Computed values

Bi2Sn2Te2S3 in P-3m1 / r2SCAN+rVV10 / bulk modulus 37 GPa
MgSn(SO4)2 in C2/m / r²SCAN / bulk modulus 60 GPa